Simulation summary

formula; symmetry; functional; remark; formation energy referenced to the Pm phases of Cs3RbCu2As2 and Cs3RbCu2P2 [meV per atom]
Cs3RbCu2AsP; Pm; LDA; doubtful: it includes the strain energy of another functional's geometry; -3.286